Calculated properties

wurtzite aluminum nitride in #186, Sb-for-N substitution ($\mathrm{Sb_{N}}$), charge +2, spin 1, about Cs symmetry, nucleus: Al with 4 N at 1.87 to 2.04 Å, 1 Sb at 2.56 Å and 3 Al at 2.57 to 2.58 Å, 2.56 Å from the atom with the most spin
functional: DD-PBE0 on HSE06 geometries
²⁷Al C$_{Q}$: 11.1 MHz
spin density integrated over the atom's Voronoi cell: 0.062 electrons